Formula	Space group	System	Functional	Result
Li₆AsO₅Cl	F-43m, no. 216	+2.25% biaxial strain in the (001) plane, other dimensions held	DFT-PBEsol	energy relative to the unstrained cell 3.893 meV/atom; mean in-plane stress, positive in tension 2.807 GPa
tungsten titanium vanadium oxide WTiV₂O₈	C2/m, no. 12	+3% uniaxial strain along [100]	PET-OMat-S (machine-learned potential)	energy relative to the unstrained cell 4.227 meV/atom; uniaxial stress, positive in tension 4.216 GPa
PtAgCu2	R-3m	-0.8% uniaxial strain along [0001]	EAM (force field)	energy relative to the unstrained cell 0.478 meV/atom; uniaxial stress, positive in tension -1.388 GPa
barium titanium tin oxide Ba₂TiSnO₆	P4mm, no. 99	+1.5% uniaxial strain along [110]	DFT-PBEsol	energy relative to the unstrained cell 2.014 meV/atom; uniaxial stress, positive in tension 3.295 GPa
lithium niobite (LiNbO₂)	-	-3.6% uniaxial strain along [0001], other dimensions held	CHGNet 0.3.0 (machine-learned potential)	energy relative to the unstrained cell 5.336 meV/atom; uniaxial stress, positive in tension -4.884 GPa
InGaSSe	P3m1, no. 156	+4.5% biaxial strain in the (0001) plane, other dimensions held	PET-OMat-S+D3(BJ) (machine-learned potential)	energy relative to the unstrained cell 30.31 meV/atom; mean in-plane stress, positive in tension 3.900 GPa
cadmium mercury sulfide Cd₇HgS₈	Cm, no. 8	-1% biaxial strain in the (010) plane	Stillinger-Weber (force field)	energy relative to the unstrained cell 2.069 meV/atom; mean in-plane stress, positive in tension -1.327 GPa
SnSi7C8	P3m1	-2.4% biaxial strain in the (0001) plane	PET-MAD-S 1.6 (machine-learned potential)	energy relative to the unstrained cell 21.06 meV/atom; mean in-plane stress, positive in tension -13.26 GPa